{"formula": "Ag9Cu3Sn4", "sg": "Pm", "case": "neutral Ag vacancy (site 2 of 9), 32-atom cell, from the pure elements", "xc": "HSE", "remark": "doubtful: it includes the strain energy of another functional's geometry", "defect formation enthalpy ΔHf [eV]": 0.53}
{"formula": "Pb6SbSnS8", "sg": "No. 1", "case": "closely spaced impurity pair", "xc": "HSE", "calculated gap between the highest occupied and lowest unoccupied levels [eV]": 0.000}